{"formula": "amorphous Al2O3 with 7.2×10¹⁴ F atoms/cm²", "case": "reaction Al* + F* + HCl(g) → AlCl* + HF(g) at a top Al atom (originally bonded to 2 O and 2 F), 1.11 nm² supercell", "xc": "HSE06-D3(BJ)//r2SCAN+rVV10", "remark": "not checked against measurements; one patch of a glass that a learned potential made; the surface is metastable, as it has a lower form", "reaction energy of the ligand's uptake [eV]": 0.12}
{"formula": "homonuclear pair of neutral silver atoms in isolation", "case": "putative electronic ground state", "xc": "scalar-relativistic r2SCAN", "highest occupied orbital energy (1.4 Å apart) [eV]": -4.21, "highest occupied orbital energy (1.5 Å apart) [eV]": -4.29, "highest occupied orbital energy (1.6 Å apart) [eV]": -4.61, "highest occupied orbital energy (1.8 Å apart) [eV]": -5.40, "highest occupied orbital energy (2 Å apart) [eV]": -5.51, "highest occupied orbital energy (2.2 Å apart) [eV]": -5.36}
{"formula": "Rh_6 on Ru(0001)-(2×2)-O (0.25 ML, hcp sites)", "case": "lowest-lying isomer found, unreacted with the support", "xc": "RPBE", "remark": "the same calculation in r2SCAN+rVV10 missed its lab check; a larger cell may hold a lower, longer shape; rests on an intact structure that is metastable against reacting with the surface", "binding energy per atom against isolated adatoms (positive if bound) [eV]": 0.60, "energy to detach one atom as an isolated adatom [eV]": 1.01, "energy per atom relative to the bulk metal [eV]": 0.90, "binding energy per atom against free atoms (positive if bound) [eV]": 4.08, "energy to split into adsorbed clusters of 4 and 2 atoms [eV]": 1.20, "energy to split into adsorbed clusters of 3 and 3 atoms [eV]": 1.02}
{"formula": "InAs (F-43m) with Cd replacing 3.7% of the In atoms (6.6×10²⁰ cm⁻³)", "case": "periodically arranged neutral impurities, cell dimensions from r2SCAN+rVV10 for the undoped crystal, no spin-orbit interaction", "xc": "TASK on r2SCAN geometries", "remark": "not checked against measurements", "dopant scattering potential for holes (rms matrix element times cell volume, between states 0.60 Å⁻¹ apart and 0.28 eV from the band edge) [eV Å³]": 17}
{"formula": "F⁻-promoted hydrolytic rupture of the silicon–silicon bond in a SiH(SiH3)2-SiH3 cluster representing silicon in aqueous medium", "case": "1 M etchant, 3 more waters treated explicitly, associative channel", "xc": "PBE0-D3(BJ)/SMD//B3LYP-D4", "remark": "this method missed its lab check; the change with temperature is unreliable", "log10 of the Eyring rate per bond in s⁻¹ (80 °C, 1 mol/L of etchant)": -6.6}
{"formula": "gas-phase dissociative electron attachment e⁻ + ZrCl2(OMe) → ZrCl(OMe)⁻ + Cl", "xc": "PBE0-D3(BJ)//ωB97X-D3(BJ)", "remark": "not checked against measurements", "thermochemical threshold energy at 0 K [eV]": 4.44}
{"formula": "monoclinic HfO2", "case": "nearest-neighbor F_i–F_O pair, charge state 0, at the O site coordinated by 3 Hf at 2.04–2.14 Å", "xc": "r²SCAN", "Bader charge of O (one atom 2.9 Å from the defect's centre) [e]": -1.28, "Bader charge of O (one atom 3.1 Å from the defect's centre) [e]": -1.34, "Bader charge of O (one atom 3.2 Å from the defect's centre) [e]": -1.34, "Bader charge of Hf (one atom 3.3 Å from the defect's centre) [e]": 2.67, "Bader charge of O (one atom 3.3 Å from the defect's centre) [e]": -1.27, "Bader charge of O (one atom 3.5 Å from the defect's centre) [e]": -1.34}
{"formula": "OH-terminated amorphous SiO2 (4.1 OH nm⁻²)", "case": "tris(acetylacetonato)ruthenium adsorbed on a full inhibitor layer of (dimethylamino)trimethylsilane (bound by SiMe3(NMe2) + H* → SiC3H9* + C2H7N; 2.8 per nm²), surface cell area 1.45 nm²", "xc": "HSE06-D3(BJ)//r2SCAN+rVV10", "remark": "not checked against measurements; crowded by its periodic images; one patch of a glass that a learned potential made; the slab has a lower form", "molecular adsorption energy (negative if bound) [eV]": -0.96}
{"formula": "amorphous indium gallium oxide with an atomic In:Ga ratio of 1:5", "case": "Ga atom (with a share of the trapped electrons; neighbours O at 1.89, 1.91 and 2.02 Å; nearest metal Ga at 2.43 Å; 3.52 Å from the defect) at interstitial H (charge -1; as a hydroxyl; nearest metals Ga at 2.5 Å, In at 2.6 Å, Ga at 2.7 Å, Ga at 3.0 Å and Ga at 3.1 Å)", "xc": "LAK on r2SCAN geometries", "remark": "such values missed their lab check; a learned potential made the glass; metals trap two of the electrons, and in HSE06 such forms are almost never as stable as charge +1", "quadrupole coupling C_Q of ⁷¹Ga [MHz]": -34.2, "field-gradient asymmetry η": 0.43}
{"formula": "hydroxylated monoclinic ZrO2(-111), with 4.5 bridging OH per nm²", "case": "C atom (in CH3S; bonded to 3 H and S) of reacted MeSH (split into CH3S (on Zr) and H (on O)), coverage 0.75 per nm²", "xc": "r2SCAN ΔSCF on r2SCAN+rVV10 geometries", "remark": "its lab check passed, but had no case like this; other products may be lower", "core-level C 1s binding energy (from the vacuum level of the adsorbate-free surface, calibrated to one measured line) [eV]": 289.46}
{"formula": "the aqueous cleavage of the Si-N bond of Si(NH2)2F-NHSiH3 (a cluster model of silicon nitride) by HF2⁻", "case": "3 further explicit waters, etchant at 1 mol/L, associative path", "xc": "ωB97M-V/SMD//B3LYP-D4", "remark": "this method missed its lab check", "Gibbs energy of the reactant complex relative to the separated reactants (25 °C) [kJ/mol]": 21.2, "Gibbs energy of the first transition state relative to the separated reactants (Si-F forms, 25 °C) [kJ/mol]": 38.4, "Gibbs energy of the first intermediate relative to the separated reactants (adduct, 25 °C) [kJ/mol]": -35.6, "Gibbs energy of the second transition state relative to the separated reactants (Si-F forms, 25 °C) [kJ/mol]": 10.7, "Gibbs energy of the second intermediate relative to the separated reactants (adduct, 25 °C) [kJ/mol]": -15.7, "Gibbs energy of the third transition state relative to the separated reactants (H transfer, 25 °C) [kJ/mol]": 4.4}
{"formula": "low-density a-InGaZnO4 model with ρ = 4.75 g·cm⁻³", "case": "O atom (bonded to 1 In, 1 Ga and 1 Zn; 3.22 Å from the defect) at an O vacancy holding two H (charge +2; as one H on metal and a hydroxyl; the missing O was bonded to 2 In and 1 Zn; nearest metals In at 2.0 Å, Zn at 2.5 Å, Zn at 2.8 Å, Zn at 3.7 Å and Ga at 4.0 Å)", "xc": "r²SCAN", "remark": "not checked against measurements; a learned potential made the glass; includes a lasting rearrangement of the glass; without the cell's charged background, about 0.2 eV higher per unit of positive charge; with the core hole its sign may differ", "initial-state O 1s binding-energy shift (relative to its element's mean in the defect-free film) [eV]": 0.41, "initial-state O 1s binding-energy shift (relative to the same atom without the defect) [eV]": 0.26}
{"formula": "amorphous Ga-Zn oxide (Ga:Zn = 2:1)", "case": "Zn atom (bonded to 4 O at 1.94 to 2.03 Å), defect-free, quenched sample 2", "xc": "HSE06 on r2SCAN geometries", "remark": "such values missed their lab check; a learned potential made the glass", "quadrupole coupling C_Q of ⁶⁷Zn [MHz]": 28.7}
{"formula": "gas-phase abstraction Ru(CH2CHCHCH2)(PhEt) + Cl → Ru(cyclo[C(CH2CH2)CHCHCHCHCH])(CH2CHCHCH2) + HCl", "case": "PhEt: ethylbenzene", "xc": "ωB97X-D3(BJ)", "Hirshfeld charge on the Ru in the first product [e]": 0.32, "Cl-H distance (new bond in the second product) [Å]": 1.28, "Cl-H Mayer bond order (new bond in the second product)": 0.99, "Hirshfeld charge on the Cl in the second product [e]": -0.13}
{"formula": "bare C54-phase TiSi2(001)", "case": "surface Ti atom (bonded to H and 8 Si; level with the adsorbate-free surface's top heavy atom) beside reacted GeH4 (split into GeH3 (on Si and Ti) and H (on Si and Ti)), 0.64 nm⁻² coverage", "xc": "r2SCAN+rVV10", "remark": "the thin slab distorts; the surface is metastable, as it has a lower form; other products may be lower", "bond length Ti-H [Å]": 1.96, "shortest bond length Ti-Si [Å]": 2.55, "longest bond length Ti-Si [Å]": 2.98}
{"formula": "3C-SiC", "sg": "F-43m", "case": "N on C's site next to a vacancy of Si, 3C polytype, charge 0, spin 3/2, about C3v symmetry", "xc": "PBEsol on HSE06 geometries", "remark": "a state with opposed spins is lower; not HSE06's ground state", "net spin on all the C atoms [electrons]": 2.69, "net spin on all the N atoms [electrons]": 0.09, "net spin on all the Si atoms [electrons]": 0.22}
{"formula": "Si(100)-(2×1), with one H on each dimer atom", "case": "band of the scissor of CH2 bonded to C and Si (one mode per cell) at the reacting site after the step Si-H* + Si(nPr)Cl3 → Si-Si(nPr)Cl2* + HCl, 1.2 nm² cell", "xc": "rev-vdW-DF2", "remark": "not checked against measurements; the product may have lower forms", "infrared intensity (per cell, field normal to the surface) [km/mol]": 0.9}
{"formula": "H_Rh defect 4.3 Å below the Rh(111) surface", "case": "H sits at the side of the vacancy, whose formation is included", "xc": "BEEF-vdW on rescaled rev-vdW-DF2 geometries", "remark": "the same calculation in rev-vdW-DF2 missed its lab check on pure metals", "substitution energy (H taken from gaseous ½ H2, Rh returned to solid Rh) [eV]": 1.98}
{"formula": "Au", "sg": "#225", "case": "unsupported 1.24-nm-thick nanosheet with (100) faces, made, 6 ML thick", "xc": "PBEsol on rescaled r2SCAN geometries", "density of states at the Fermi level [states/(eV atom)]": 0.293}
{"formula": "the aqueous cleavage of the Ge-Si bond of GeH2(OH)-SiH3 (a cluster model of SiGe) by OH⁻", "case": "3 further explicit waters, etchant at 1 mol/L, associative path", "xc": "DLPNO-CCSD(T)/CBS//B3LYP-D4 plus ωB97M-V/SMD solvation", "remark": "this method missed its lab check; the change with temperature is unreliable; ωB97M-V's barriers for Ge and SiGe are far above those from measured etch rates", "log10 of the Eyring rate per bond in s⁻¹ (80 °C, 1 mol/L of etchant)": -2.7}
{"formula": "Al1 Co1", "sg": "#221", "case": "unsupported Ø 0.55 nm nanowire with [100] axial orientation, made, Al3Co3 per period, 6 atoms in total", "xc": "RPBE on rescaled PBEsol geometries", "remark": "not checked against measurements", "excess energy over the bulk crystal (0 K) [eV/atom]": 1.267, "excess energy per nominal surface area (0 K) [J/m²]": 2.41}
{"formula": "aqueous cleavage of the Si-N bond of SiCl(OH)2-NHSiH3 (a cluster model of nitride with leftover Cl) by HF with H3O⁺", "case": "3 additional explicit water molecules, 1 M preassociated etchant, associative pathway", "xc": "ωB97M-V/SMD//B3LYP-D4", "remark": "this method missed its lab check", "Gibbs energy of the reactant complex relative to the separated reactants (25 °C) [kJ/mol]": 23.6, "Gibbs energy of the first transition state relative to the separated reactants (Si-F forms, 25 °C) [kJ/mol]": 44.4, "Gibbs energy of the intermediate relative to the separated reactants (adduct, 25 °C) [kJ/mol]": -27.8, "Gibbs energy of the second transition state relative to the separated reactants (Si-N breaks, 25 °C) [kJ/mol]": 3.8, "Gibbs energy of the product complex relative to the separated reactants (25 °C) [kJ/mol]": -60.5}
{"formula": "clean (110) surface of molybdenum", "case": "reaction acetone → C3H5O* + H* (by C-H scission), surface cell area 1.12 nm²", "xc": "r2SCAN+rVV10", "remark": "this method missed its lab check on barriers", "transition-state energy (relative to the separated reactants) [eV]": -1.74}
{"formula": "t-phase ZrO2 (space group P42/nmc) with 12.5 cation% Te", "case": "fully relaxed Zr28Te4O64 supercell, one special quasi-random structure", "xc": "LDA", "remark": "the same calculation in r2SCAN+rVV10 missed its lab check; the tetragonal cell is distorted, and is tetragonal only on average; the cell is held, and may deform if free; the atoms moved further after the cell was relaxed, which leaves some stress", "mean static permittivity (at fixed strain)": 42.0, "lowest principal static permittivity (at fixed strain)": 29.1, "middle principal static permittivity (at fixed strain)": 45.3, "highest principal static permittivity (at fixed strain)": 51.8}
{"formula": "charge-compensated In-doped tetragonal HfO2 (P42/nmc) with In on 6.25% of cation sites and vacancies on 1.56% of O sites", "case": "εxx = εyy = -2% referred to the polar phase's (001) plane, this phase's own lowest-energy orientation, one SQS realization, Hf30In2O63", "xc": "PBEsol", "remark": "the same calculation in r2SCAN+rVV10 missed its lab check; the tetragonal cell is distorted, and is tetragonal only on average", "mean static permittivity (at fixed strain)": 27.8, "static permittivity normal to the film (at fixed strain, with its fourfold axis in the film's plane)": 31.9, "lowest principal static permittivity (at fixed strain)": 20.8, "middle principal static permittivity (at fixed strain)": 30.4, "highest principal static permittivity (at fixed strain)": 32.2}
{"formula": "SiHCl2* -> SiHCl* + Cl* on δ-Ni2Si(100) with Ni termination, in the b < a < c setting", "xc": "harmonic transition-state theory on RPBE//rev-vdW-DF2", "log10 of the forward rate constant in s⁻¹ (200 °C)": 10.5, "log10 of the forward rate constant in s⁻¹ (300 °C)": 10.9, "log10 of the forward rate constant in s⁻¹ (400 °C)": 11.2, "log10 of the backward rate constant in s⁻¹ (300 °C, per site at unit coverages)": 10.0}
{"formula": "rutile GeO2", "sg": "P42/mnm", "case": "In on Ge's site, charge -1, no free-carrier scattering, 1e20 defects/cm³, averaged over directions", "xc": "r2SCAN + T-matrix and Boltzmann transport", "remark": "this method missed its lab check on dopants that give free carriers; the defect's scattering is probably a little low", "lattice thermal conductivity at 300 K (free paths limited by boundaries to 20 nm) [W/(m K)]": 13.1, "lattice thermal conductivity at 300 K (free paths limited by boundaries to 100 nm) [W/(m K)]": 22.2, "lattice thermal conductivity at 300 K (free paths limited by boundaries to 1000 nm) [W/(m K)]": 33.3}
{"formula": "W", "sg": "#229", "case": "unsupported 3.02-nm-thick nanosheet with (111) faces, made, 33 ML thick", "xc": "RPBE on rescaled r2SCAN geometries", "remark": "not checked against measurements", "excess energy over the bulk crystal (0 K) [eV/atom]": 0.225, "excess energy per nominal surface area (0 K) [J/m²]": 3.36}
{"formula": "SiGe (F-43m) with Sn replacing 3.12% of the Ge atoms (7.3×10²⁰ cm⁻³)", "case": "neutral dopants arranged periodically in an ordered alloy, fixed undoped r2SCAN cell, without spin-orbit interaction", "xc": "HSE06 on r2SCAN geometries", "remark": "not checked against measurements", "shift of the valence band edge on doping (aligned at the host's cores) [eV]": 0.024, "spectral weight kept by the valence band edge [%]": 99, "share of the valence band edge on Sn [%]": 3.1, "shift of the conduction band edge on doping (aligned at the host's cores) [eV]": 0.001, "spectral weight kept by the conduction band edge [%]": 99, "share of the conduction band edge on Sn [%]": 1.9}
{"formula": "amorphous In-Ga-Zn oxide (In:Ga:Zn = 10:1:1)", "case": "O atom (bonded to 2 In and 2 Zn at 1.92 to 2.43 Å), defect-free, quenched sample 2", "xc": "r²SCAN", "remark": "such values missed their lab check; a learned potential made the glass", "quadrupole coupling C_Q of ¹⁷O [MHz]": 2.98, "field-gradient asymmetry η": 0.89}
{"formula": "Ni1 Si2", "sg": "#225", "case": "randomly distributed Ni vacancies, 17% of Ni sites, equivalent to 5.8 per 100 total lattice sites", "xc": "r2SCAN on PBEsol geometries", "rough share of the projected density of states at the Fermi level (on Ni) [%]": 60, "rough share of the projected density of states at the Fermi level (on Si) [%]": 40}
{"formula": "TiN(111), with a full layer of O in the places of the next N, and H on one O in three", "case": "O atom (bonded to C, and to Ti of the surface) of intact adsorbed benzaldehyde, coverage 1.08 per nm²", "xc": "r2SCAN on r2SCAN+rVV10 geometries", "remark": "an idealized termination; a bond of the surface opens", "Bader charge of O (ground state) [e]": -1.10, "Bader charge of O (with the core hole, counting its charge) [e]": -0.69, "adsorbate's gain of Bader electrons with the core hole (which overstates the charge transfer)": 0.56}